Simulation summary

A Zn atom (with a share of the trapped electrons; neighbours O at 1.94 and 2.06 Å; nearest metal Zn at 2.43 Å; 2.04 Å from the defect) at interstitial H (charge -1; as a hydroxyl; nearest metals Zn at 2.0 Å, Zn at 2.3 Å, Zn at 2.5 Å, Zn at 2.5 Å and Zn at 2.8 Å) in non-crystalline In-Zn oxide of metal composition In:Zn = 1:5 was studied in r²SCAN ΔSCF (remark: not checked against measurements; a learned potential made the glass; it may ionize in a larger cell; metals trap two of the electrons, and in HSE06 such forms are almost never as stable as charge +1; without the cell's charged background, about 0.2 eV higher per unit of positive charge), where its zinc 2p core-level binding energy minus its mean value in the film without defects equals 0.48 eV.
Within LAK ΔSCF on r²SCAN geometries, a Zn atom (with a share of the trapped electrons; neighbours O at 1.98, 2.12 and 2.34 Å; nearest metal Zn at 2.40 Å; 3.78 Å from the defect) at interstitial H (charge -1; as a hydroxyl; nearest metals Ga at 2.4 Å, Ga at 2.5 Å, Zn at 2.8 Å, Ga at 2.8 Å and Zn at 3.3 Å) in non-crystalline Ga-Zn oxide of metal composition Ga:Zn = 1:2 (remark: not checked against measurements; a learned potential made the glass; it may ionize in a larger cell; metals trap two of the electrons, and in HSE06 such forms are almost never as stable as charge +1; includes a lasting rearrangement of the glass; without the cell's charged background, about 0.2 eV higher per unit of positive charge) is found to have a zinc 2p core-level binding energy minus its mean value in the film without defects of -0.34 eV.